DFT results

Formula	Case	Functional	Remark	Net Bader charge on the adsorbate [e]	Work function change on adsorption [eV]	Highest harmonic wavenumber of the adsorbate [cm-1]
CH3O adsorbed on Rh(211) precovered with 1.7 (Cp) per nm²	1.78 nm² cell	rev-vdW-DF2	the search may have missed a lower arrangement of the layer	-0.45	-0.06	2960